First-principles data

r2SCAN predicts that a vacant As site close to the coherent, pseudomorphic Al₀.₂₅Ga₀.₇₅As/GaAs(001) interface (d_int = 5.0 Å in Al₀.₂₅Ga₀.₇₅As (interface #1), 1NN shell: 1 Al, 3 Ga) (remark: one site in one model; the same calculation in HSE06 missed its lab check) has a spacing of the (q/q−1) and (q+1/q) charge transition levels, U_eff = ε(q/q−1) − ε(q+1/q), at q = +2 of -0.26 eV. r2SCAN gives an O vacancy near the interface of nitrided SiO2 on Si0.75Ge0.25(110) strained to Si (d = 3.4 Å from interface 1 into a-SiO₂, local coordination 2 × Si) (remark: one site in one model; the same calculation in HSE06 missed its lab check) a spacing of the (q/q−1) and (q+1/q) charge transition levels, U_eff = ε(q/q−1) − ε(q+1/q), at q = +1 of -1.53 eV. HISS predicts that interstitial O near the a-Al₂O₃/a-InGaZnO₄ interface (1.5 Å into the amorphous InGaZnO4 from interface 2, bonded to 1 In + 2 O at charge +2, bonded to 1 Al + 1 Ga + 1 In + 1 Zn at charge -2) (remark: one site in one model; not converged with the cell's size; the same calculation in HSE06 missed its lab check) has a spacing of the (q/q−1) and (q+1/q) charge transition levels, U_eff = ε(q/q−1) − ε(q+1/q), at q = +1 of 1.00 eV. HSE06 gives an N vacancy close to the SiO₂/GaN interface for the two polar orientations of GaN (GaN (0001̄) N-face against SiO₂, interface 2, 0.7 Å into GaN, site bonded to 3 Ga + 1 Si) (remark: one site in one model; the defect moves or rebonds away from this site; this method missed its lab check) a spacing of the (q/q−1) and (q+1/q) charge transition levels, U_eff = ε(q/q−1) − ε(q+1/q), at q = +1 of 4.07 eV and a spacing of the (q/q−1) and (q+1/q) charge transition levels, U_eff = ε(q/q−1) − ε(q+1/q), at q = 0 of -1.52 eV. HISS predicts that an O vacancy near the interface of amorphous Al2O3 on monolayer WSe2 (2.5 Å into the amorphous Al2O3 from interface 2, at a site bonded to 3 Al) (remark: one site in one model; not converged with the cell's size; a lower structure may be missing; the same calculation in HSE06 missed its lab check) has a spacing of the (q/q−1) and (q+1/q) charge transition levels, U_eff = ε(q/q−1) − ε(q+1/q), at q = +1 of -1.01 eV. HISS gives In substituting for P near the interface between Al₂O₃ and In-terminated InP(001) (4.7 Å into the InP from interface 2, the lower cation-terminated (001) face of InP against Al2O3, at a site bonded to 4 In) (remark: one site in one model; includes a wider rearrangement of the stack; not converged with the cell's size; the same calculation in HSE06 missed its lab check) a spacing of the (q/q−1) and (q+1/q) charge transition levels, U_eff = ε(q/q−1) − ε(q+1/q), at q = +3 of 0.16 eV and a spacing of the (q/q−1) and (q+1/q) charge transition levels, U_eff = ε(q/q−1) − ε(q+1/q), at q = +2 of 0.22 eV. HISS gives a vacant Al site close to the coherent, pseudomorphic Al₀.₂₅Ga₀.₇₅N/GaN(0001) interface (6.1 Å deep in Al₀.₂₅Ga₀.₇₅N, from interface 2 (N-polar (0001̄) GaN against Al₀.₂₅Ga₀.₇₅N), 4-fold N coordinated) (remark: one site in one model; the defect moves or rebonds away from this site; the same calculation in HSE06 missed its lab check) a spacing of the (q/q−1) and (q+1/q) charge transition levels, U_eff = ε(q/q−1) − ε(q+1/q), at q = +3 of 1.16 eV. TASK predicts that Zr_Si near the o-Hf₀.₅Zr₀.₅O₂(100)/a-SiO₂ interface (d = 1.1 Å from interface 1 into a-SiO₂, local coordination 4 × O) (remark: one site in one model; involves a charge at which the stack's own anions bond to each other; the same calculation in HSE06 missed its lab check) has a spacing of the (q/q−1) and (q+1/q) charge transition levels, U_eff = ε(q/q−1) − ε(q+1/q), at q = +1 of -0.83 eV. HISS gives a Ga vacancy near the interface of pseudomorphic Al0.5Ga0.5N on GaN(0001) (1.0 Å into the GaN from interface 1, the Ga face, (0001), of GaN against Al0.5Ga0.5N, at a site bonded to 4 N) (remark: one site in one model; the same calculation in HSE06 missed its lab check) a spacing of the (q/q−1) and (q+1/q) charge transition levels, U_eff = ε(q/q−1) − ε(q+1/q), at q = -1 of 0.50 eV and a spacing of the (q/q−1) and (q+1/q) charge transition levels, U_eff = ε(q/q−1) − ε(q+1/q), at q = -2 of 0.42 eV. r2SCAN gives a Ga vacancy near the interface of HfO2 on GaAs(110) (5.0 Å into the GaAs from interface 2, the lower (110) face of GaAs against HfO2, at a site bonded to 4 As) (remark: one site in one model; the defect moves or rebonds away from this site; the same calculation in HSE06 missed its lab check) a spacing of the (q/q−1) and (q+1/q) charge transition levels, U_eff = ε(q/q−1) − ε(q+1/q), at q = +2 of -0.53 eV and a spacing of the (q/q−1) and (q+1/q) charge transition levels, U_eff = ε(q/q−1) − ε(q+1/q), at q = +1 of 1.08 eV. r2SCAN predicts that an N vacancy near the interface of Si3N4 on GaN(1-100) (0.5 Å into the GaN from interface 2, at a site bonded to 3 Ga + 1 Si) (remark: one site in one model; includes a wider rearrangement of the stack; involves a charge at which the stack's own anions bond to each other; not converged with the cell's size; the same calculation in HSE06 missed its lab check) has a spacing of the (q/q−1) and (q+1/q) charge transition levels, U_eff = ε(q/q−1) − ε(q+1/q), at q = +2 of -0.79 eV. r2SCAN gives interstitial O at the interface between SiO₂ and Si₀.₅Ge₀.₅(001) strained to the Si lattice (0.8-Å depth in Si₀.₅Ge₀.₅ relative to interface 2, 2 Si first neighbours at q = 0 versus 2 at q = -2) (remark: one site in one model; its rebonding leaves an atom further out short of a bond; not converged with the cell's size; its depth differs with its charge; the same calculation in HSE06 missed its lab check) a spacing of the (q/q−1) and (q+1/q) charge transition levels, U_eff = ε(q/q−1) − ε(q+1/q), at q = -1 of -1.55 eV. HSE06 predicts that a Ga vacancy near the interface of SiO2 on the polar faces of Al0.25Ga0.75N (5.8 Å into the Al0.25Ga0.75N from interface 1, the metal face, (0001), of Al0.25Ga0.75N against SiO2, at a site bonded to 4 N) (remark: one site in one model; a broken-symmetry spin state; this method missed its lab check) has a spacing of the (q/q−1) and (q+1/q) charge transition levels, U_eff = ε(q/q−1) − ε(q+1/q), at q = 0 of 0.62 eV. HISS predicts that interstitial oxygen near the interface between Al₂O₃ and Ge(001) (0.1 Å into the amorphous Al2O3 from interface 2, the lower (001) face of Ge against Al2O3, bonded to 1 Al + 2 Ge at charge 0, bonded to 2 Ge at charge -2) (remark: one site in one model; includes a wider rearrangement of the stack; its rebonding leaves an atom further out short of a bond; the defect moves or rebonds away from this site; not converged with the cell's size; the same calculation in HSE06 missed its lab check) has a spacing of the (q/q−1) and (q+1/q) charge transition levels, U_eff = ε(q/q−1) − ε(q+1/q), at q = -1 of -1.70 eV. HISS predicts that N substituting for O near the a-Al₂O₃/a-InGaZn₄O₇ interface (d = 2.2 Å from interface 1 into a-InGaZn₄O₇, local coordination 4 × Zn) (remark: one site in one model; the same calculation in HSE06 missed its lab check) has a spacing of the (q/q−1) and (q+1/q) charge transition levels, U_eff = ε(q/q−1) − ε(q+1/q), at q = 0 of 1.19 eV. HSE06 gives a Si vacancy near the interface of HfO₂/SiO₂ on (110)-oriented Si (2.7 Å into the Si from interface 4, the lower (110) face of Si against SiO2, at a site bonded to 4 Si) (remark: one site in one model; a nearby site is lower; a lower state of another sort isn't counted; not converged with the cell's size; this method missed its lab check) a spacing of the (q/q−1) and (q+1/q) charge transition levels, U_eff = ε(q/q−1) − ε(q+1/q), at q = +1 of 0.37 eV and a spacing of the (q/q−1) and (q+1/q) charge transition levels, U_eff = ε(q/q−1) − ε(q+1/q), at q = 0 of 0.31 eV. HISS predicts that N substituting for O near the a-Al₂O₃/a-InGa₃Zn₂O₈ interface (0.2 Å from interface 1 in a-InGa₃Zn₂O₈, coordinated by 1 Al, 1 Ga and 1 Zn) (remark: one site in one model; a nearby site is lower; a lower state of another sort isn't counted; includes a wider rearrangement of the stack; not converged with the cell's size; the same calculation in HSE06 missed its lab check) has a spacing of the (q/q−1) and (q+1/q) charge transition levels, U_eff = ε(q/q−1) − ε(q+1/q), at q = +3 of 0.41 eV and a spacing of the (q/q−1) and (q+1/q) charge transition levels, U_eff = ε(q/q−1) − ε(q+1/q), at q = +2 of 0.74 eV. HISS predicts that an Al vacancy near the interface of Al2O3 on Al0.25Ga0.75N(0001) (3.4 Å into the Al0.25Ga0.75N from interface 1, the Ga face, (0001), of Al0.25Ga0.75N against Al2O3, at a site bonded to 4 N) (remark: one site in one model; a broken-symmetry spin state; the same calculation in HSE06 missed its lab check) has a spacing of the (q/q−1) and (q+1/q) charge transition levels, U_eff = ε(q/q−1) − ε(q+1/q), at q = 0 of 0.42 eV. TASK predicts that the Si-site vacancy in the interface region of SiO₂ on a 4H-SiC(11̄00) substrate (4H-SiC region, 5.6 Å from interface no. 2, 4 C in the site's first coordination shell) (remark: one site in one model; the same calculation in HSE06 missed its lab check) has a spacing of the (q/q−1) and (q+1/q) charge transition levels, U_eff = ε(q/q−1) − ε(q+1/q), at q = -2 of 0.45 eV and a spacing of the (q/q−1) and (q+1/q) charge transition levels, U_eff = ε(q/q−1) − ε(q+1/q), at q = -3 of 0.54 eV. HSE06 predicts that interstitial H near the a-Al₂O₃/a-Si₃N₄ interface (d = 4.6 Å from interface 1 into a-Al₂O₃, bonding: 1 O (q = +1), 1 Al (q = -1)) (remark: one site in one model; the H stays a proton, with its electrons on the stack's own atoms; its depth differs with its charge; this method missed its lab check) has a spacing of the (q/q−1) and (q+1/q) charge transition levels, U_eff = ε(q/q−1) − ε(q+1/q), at q = 0 of -2.99 eV. r2SCAN predicts that interstitial H near the interface of amorphous La2O3 on amorphous HfO2 (1.2 Å into the amorphous La2O3 from interface 1, bonded to 1 O at charge +1, bonded to 3 La at charge -1) (remark: one site in one model; includes a wider rearrangement of the stack; the H stays a proton, with its electrons on the stack's own atoms; not converged with the cell's size; the same calculation in HSE06 missed its lab check) has a spacing of the (q/q−1) and (q+1/q) charge transition levels, U_eff = ε(q/q−1) − ε(q+1/q), at q = 0 of -2.12 eV. r2SCAN gives interstitial O near the interface of Hf₀.₅Zr₀.₅O₂/SiO₂ on Si(001) (0.6 Å into Si, measured from interface 1, the upper (001) Si face in contact with SiO₂, 2 Si bonds (q = 0), 2 Si bonds (q = -2)) (remark: one site in one model; its rebonding leaves an atom further out short of a bond; the defect moves or rebonds away from this site; not converged with the cell's size; its depth differs with its charge; the same calculation in HSE06 missed its lab check) a spacing of the (q/q−1) and (q+1/q) charge transition levels, U_eff = ε(q/q−1) − ε(q+1/q), at q = -1 of -0.62 eV. TASK gives interstitial O near the a-SiO₂/a-InGaZnO₄ interface (depth 4.7 Å in a-InGaZnO₄ from interface 1, q = +2: 1 Ga, 1 In and 1 O neighbours, q = -2: 2 Ga and 2 In neighbours) (remark: one site in one model; includes a wider rearrangement of the stack; the defect moves or rebonds away from this site; not converged with the cell's size; the same calculation in HSE06 missed its lab check) a spacing of the (q/q−1) and (q+1/q) charge transition levels, U_eff = ε(q/q−1) − ε(q+1/q), at q = -1 of -0.87 eV. HISS gives In substituting for Hf near the a-HfO₂/a-In₂O₃ interface (d = 0.4 Å from interface 1 into a-HfO₂, local coordination 6 × O) (remark: one site in one model; involves a charge at which the stack's own anions bond to each other; not converged with the cell's size; the same calculation in HSE06 missed its lab check) a spacing of the (q/q−1) and (q+1/q) charge transition levels, U_eff = ε(q/q−1) − ε(q+1/q), at q = 0 of -1.02 eV. r2SCAN predicts that a Si vacancy near the HfO₂/Si(001) interface (3.0 Å into the Si from interface 2, the lower (001) face of Si against HfO2, at a site bonded to 4 Si) (remark: one site in one model; a broken-symmetry spin state; the same calculation in HSE06 missed its lab check) has a spacing of the (q/q−1) and (q+1/q) charge transition levels, U_eff = ε(q/q−1) − ε(q+1/q), at q = -1 of 0.48 eV. HISS gives an O vacancy near the interface of amorphous HfO2 on amorphous Al2O3 (4.1 Å into the amorphous Al2O3 from interface 1, at a site bonded to 3 Al) (remark: one site in one model; a nearby site is lower; a lower state of another sort isn't counted; not converged with the cell's size; a lower structure may be missing; the same calculation in HSE06 missed its lab check) a spacing of the (q/q−1) and (q+1/q) charge transition levels, U_eff = ε(q/q−1) − ε(q+1/q), at q = +1 of -0.60 eV. TASK gives Zr substituting for Al near the a-ZrO₂/a-Al₂O₃ interface (d = 1.0 Å from interface 1 into a-Al₂O₃, local coordination 5 × O) (remark: one site in one model; not converged with the cell's size; the same calculation in HSE06 missed its lab check) a spacing of the (q/q−1) and (q+1/q) charge transition levels, U_eff = ε(q/q−1) − ε(q+1/q), at q = 0 of -0.15 eV. TASK gives S-on-O substitution near the interface between an amorphous Al₂O₃ overlayer and a MoS₂ monolayer (d = 3.6 Å from interface 1 into a-Al₂O₃, local coordination 3 × Al) (remark: one site in one model; includes a wider rearrangement of the stack; not converged with the cell's size; the same calculation in HSE06 missed its lab check) a spacing of the (q/q−1) and (q+1/q) charge transition levels, U_eff = ε(q/q−1) − ε(q+1/q), at q = +1 of -0.52 eV. TASK predicts that interstitial hydrogen near the interface between Al₂O₃ and Si(001) (interface 2 (lower (001) face of Si, against Al₂O₃), 7.9 Å into the Si, coordinated by 2 Si in charge state +1 and by 1 Si in charge state -1) (remark: one site in one model; its depth differs with its charge; the same calculation in HSE06 missed its lab check) has a spacing of the (q/q−1) and (q+1/q) charge transition levels, U_eff = ε(q/q−1) − ε(q+1/q), at q = 0 of -0.10 eV. r2SCAN gives O interstitial in amorphous Ga-Zn-O (Ga:Zn = 1:2) (at a site where it rests at charge 0 as a peroxide ion, with O bonded to Zn at 1.97 Å, Ga at 2.21 Å, Zn at 2.24 Å, and O bonded to Zn at 1.93 Å, Zn at 2.00 Å) (remark: a learned potential made the glass; not checked against measurements, and a related check on crystals missed; a single hole may be bound too weakly; one site in one model; includes a lasting rearrangement of the glass; a lower form of another sort isn't counted; the holes would rather be in the valence band) an effective two-electron correlation energy (U_eff) of -0.96 eV. HISS gives an As vacancy near the interface of pseudomorphic In0.5Al0.5As on In0.5Ga0.5As(001) (6.6 Å into the In0.5Ga0.5As from interface 1, at a site bonded to 2 Ga + 2 In) (remark: one site in one model; the defect moves or rebonds away from this site; not converged with the cell's size; the same calculation in HSE06 missed its lab check) a spacing of the (q/q−1) and (q+1/q) charge transition levels, U_eff = ε(q/q−1) − ε(q+1/q), at q = -2 of -0.27 eV. r2SCAN gives In substituting for Hf near the a-HfO₂/a-In₃GaZn₂O₈ interface (d = 2.1 Å from interface 1 into a-HfO₂, local coordination 8 × O) (remark: one site in one model; involves a charge at which the stack's own anions bond to each other; the same calculation in HSE06 missed its lab check) a spacing of the (q/q−1) and (q+1/q) charge transition levels, U_eff = ε(q/q−1) − ε(q+1/q), at q = 0 of -0.23 eV.